## W at the Σ19 (116)[1-10] symmetric tilt grain boundary in bcc Mo, one solute atom per 0.61 nm²
PBEsol results
remark: the same calculation in r2SCAN missed its lab check
minimum segregation energy over all sites, relative to a substitutional site in bulk Mo (negative if bound): 0.00 eV